r2SCAN+rVV10 run on amorphous GeS2, reaction S-S + HF → S-F + H-S of one molecule with one S-S bond, at one 2.05 Å bond picked as typical, with the attacked S bonded to 1 S and 1 Ge, and the leaving S to 2 S at an angle of 107° to the bond, in the product (remark: a learned potential made the glass) finished: S···S separation between the attacked centre and the departing atom = 3.67 Å, S(attacked)–F(molecule) distance = 1.65 Å, distance between the F of the molecule and the transferred H = 3.70 Å, distance between the leaving S and the transferred H = 1.35 Å